reaction CHCHCHCHCHO* + O* → CHCHCCHCHO* + OH* on the Ru(0001) surface by rev-vdW-DF2 (remark: not checked against measurements) => ΔrE for separately adsorbed species 0.41 eV